At the r²SCAN+rVV10 level, a shorted capacitor of polar (Pca21) Hf0.5Zr0.5O2 (001) on Ti-ended TiN(111) and under RuAl(110) (8 cation planes thick, ordered alloy, rock-salt TiN and CsCl-type RuAl strained to fit the film, abrupt single-domain model, polarization counted from cubic fluorite, polarized toward the top interface, at the interface that the polarization points toward) (remark: not checked against measurements; the film reconstructed here) shows a distance between the film's outermost cation plane and the first electrode plane of 2.43 Å, an electrode rumpling (first atomic layer) of 0.45 Å, a Bader charge summed over the near half of the electrode, per interface area of 0.35 e/nm², a ⟨q_Bader⟩ of the film's outermost O atoms of -1.38 e and a signed distance from the film's outermost cation plane to its outermost oxygen atom (outward positive) of 0.94 Å.

According to r²SCAN+rVV10, a wurtzite-phase Zn0.67Mg0.33O (0001) layer between two grounded C-terminated TiC (111) contacts (8 cation planes thick, ordered alloy with zigzag chains of the rarer cation, rock-salt TiC strained to fit the film, single domain, at the interface that the polarization points away from) (remark: not checked against measurements; the electrode is strained by up to 6.1%; an electrode reconstructed; an interface reacted; the film reconstructed here) has a distance between the film's outermost cation plane and the first electrode plane of 2.29 Å, an electrode rumpling (first atomic layer) of 0.37 Å, a Bader charge summed over the near half of the electrode, per interface area of 2.81 e/nm², a ⟨q_Bader⟩ of the film's outermost O atoms of -1.28 e and a signed distance from the film's outermost cation plane to its outermost oxygen atom (outward positive) of 2.85 Å.